Simulation summary

formula, symmetry, theory, remark, result, lab value
Mn4AsBr5, P1, r²SCAN+U, -, magnetic moment per atom 0.00 μB per atom, -
V2OF5, C2, r²SCAN+U, -, formation energy per atom -3.02 eV/atom, -
BeCl2, I213, r2SCAN, -, magnetic moment per atom 0.00 μB per atom, -
LaZn13, Fm-3c, r²SCAN+rVV10, -, mean atomic volume 15.4 Å3/atom, -
AgY2CuTe4, P3m1, HSE06, -, calculated minimum vertical gap between the valence and conduction bands 2.11 eV, -
SrCuTeF, P4/nmm, DD-r²SCANH with spin-orbit coupling, -, calculated E_gap 2.72 eV, -
TaSi2, Cmcm, r²SCAN+rVV10, -, formation energy per atom -0.27 eV/atom, TaSi2 (P6222): formation enthalpy = -119.2 kJ/mol (298 K)
MgVO3, R3c, r2SCAN, -, calculated E_gap 0.05 eV, -
Na2CoO3, Cc, r2SCAN, -, mass density 3.71 g/cm3; energy relative to the most stable decomposition products 29 meV atom⁻¹; cohesive energy (E_coh) 4.01 eV/atom, -
Lu3BC3, Cmcm, r2SCAN, -, mass density 9.81 g/cm3; energy relative to the most stable decomposition products -43 meV atom⁻¹; cohesive energy (E_coh) 6.64 eV/atom; Fermi-level density of states 0.107 per eV per atom, -
galena (PbS), Fm-3m, r²SCANh, -, formation energy per atom -0.66 eV/atom, formation enthalpy = -100 kJ/mol (298 K)
beta-MoSi2, P6422, r2SCAN, -, formation energy per atom -0.44 eV/atom, "MoSi2 (I4/mmm): formation enthalpy = -134 kJ/mol, or -0.463 eV/atom (298 K)"
Ba2Ca2Fe4O9, I4/mmm, r2SCAN, -, highest magnetic moment on any atom 3.57 μ_B; μ_0M_s 0.00 T; energy by which FM order is favored over the best competing order -160 meV per magnetic atom, -
MnPd2, Immm, r2SCAN, -, magnetic moment per atom 0.00 μB per atom, -
ZrSeS, P3m1, r²SCAN+D4, -, mean atomic volume 24.6 Å3/atom, -
Gd2Mg3Ru, P4/mmm, r2SCAN, the magnetic order is undecided, highest magnetic moment on any atom 7.10 μ_B; μ_0M_s 0.00 T; unsigned degree of spin polarisation at EF 0.0 %; energy by which FM order is favored over the best competing order -1 meV per magnetic atom, -
LiCoCrF6, P42nm, a study of an altermagnet's splitting in HSE06 (with r²SCAN+U's k-mesh correction), -, HSE06-calculated average altermagnetic (AM) splitting of opposite-spin bands 0.011 eV, -
Bi4SnTe7, P-3m1, r²SCAN+rVV10, -, magnetic moment per atom 0.00 μB per atom, -
Mg4ZnS5, P3m1, HSE06, -, calculated E_gap 2.56 eV, -
K3Ni2F8, Cmmm, r²SCAN+U, -, mass density 3.36 g/cm3; energy relative to the most stable decomposition products 23 meV atom⁻¹, -
Bi3Se4Br, P21/m, r²SCAN+rVV10, -, mean atomic volume 29.5 Å3/atom, -
KAgBa3Te3, P4/mmm, r²SCAN+rVV10, -, magnetic moment per atom 0.00 μB per atom, -
Ac2TiO2N2, Imm2, r²SCANh, -, formation energy per atom -2.61 eV/atom, -
(CNCl)3(CO2), Pmm2, r²SCAN+D4, -, calculated minimum vertical gap between the valence and conduction bands 6.26 eV, -
Fe5CoB2, C2/m, r2SCAN, -, formation energy per atom -0.16 eV/atom, -
Fr9Mn2O2F9, Cmcm, r²SCAN+U, the magnetic order is undecided, highest magnetic moment on any atom 4.25 μ_B; μ_0M_s 0.00 T; energy by which FM order is favored over the best competing order -48 meV per magnetic atom, -
LiAg2F4, I-4, HSE06, -, mean atomic volume 15.5 Å3/atom, -
Na2ZrSi2O7, P-1, HSE06, -, magnetic moment per atom 0.00 μB per atom, -
Ba8MnGe, P4/nmm, r2SCAN, -, mean atomic volume 57.0 Å3/atom, -
Li5Co2MnO8, P-1, r²SCAN+U, -, formation energy per atom -1.86 eV/atom, -
Hg2Pt3O8, C2/m, r2SCAN, -, mean atomic volume 13.3 Å3/atom, -
VReCl6, P-31m, r2SCAN, -, highest magnetic moment on any atom 2.15 μ_B; μ_0M_s 0.00 T, -